{"formula": "Ga₅AlAs₆", "sg": "Cm, #8", "xc": "HSE06@PBE", "computed band gap [eV]": 1.01}
{"formula": "RbO₄Cl", "sg": "F4̄3m, #216", "xc": "GW (G₀W₀@PBE)", "computed band gap [eV]": 8.43}
{"formula": "LiYInP₂", "sg": "Pmmm, #47", "xc": "PET-OMAD-S (machine-learned potential)", "remark": "without LO-TO splitting", "highest zone-center phonon frequency [cm⁻¹]": 407}
{"formula": "ordered Ge₁.₅Si₁.₅N₄", "sg": "P6̄, #174", "case": "+2% biaxial strain in the (0001) plane", "xc": "DFT-PBE", "remark": "without LO-TO splitting", "highest zone-center phonon frequency [cm⁻¹]": 920}
{"formula": "simple cubic elemental bismuth", "sg": "Pm3̄m, #221", "xc": "DFT (LDA)", "density of states within about 0.2 eV of the Fermi level [states/eV per atom]": 0.562, "mean Fermi velocity [10⁵ m/s]": 16.55}
{"formula": "ordered Sn₀.₂₅Si₀.₂₅Ge₀.₅", "sg": "P6₃mc, #186", "case": "-0.8% biaxial strain in the (0001) plane", "xc": "GFN1-xTB (tight binding)", "energy relative to the unstrained cell [meV/atom]": 1.245, "mean in-plane stress, positive in tension [GPa]": -0.920}
{"formula": "TaVO₄", "sg": "Cmmm, #65", "xc": "DFT-PBEsol", "net magnetic moment [μB per atom]": 0.32}
{"formula": "NbWMo2Ge8", "sg": "Pmmm", "case": "+2% uniaxial strain along [100]", "xc": "DFT-PBEsol", "computed band gap [eV]": 0.00}
{"formula": "GeSb₂S₄", "sg": "R3m, #160", "xc": "DFT (LDA)", "remark": "doubtful: it includes the strain energy of another functional's geometry", "formation energy [eV per atom]": -0.27}
{"formula": "ordered In₀.₂₅Ga₀.₇₅S", "sg": "P3m1, #156", "case": "-1.5% uniaxial strain along [1-100]", "xc": "PBE+D3(BJ)", "lattice constant a [Å]": 3.630, "lattice constant c [Å]": 15.65, "density [g/cm³]": 4.164, "mean distance to the nearest neighbour [Å]": 2.391, "shortest distance from Ga to its first shell of neighbours [Å]": 2.359, "longest distance from Ga to its first shell of neighbours [Å]": 2.616}
{"formula": "Ba₃Mg₂Hf₃As₁₀", "sg": "Amm2, #38", "xc": "DFT-PBE", "formation energy [eV per atom]": -0.60}
{"formula": "ordered W₀.₇₅Mo₀.₂₅Se₂", "sg": "P6̄m2, #187", "case": "-1% biaxial strain in the (0001) plane", "xc": "GFN1-xTB (tight binding)", "mean electron effective mass [electron masses]": 0.80}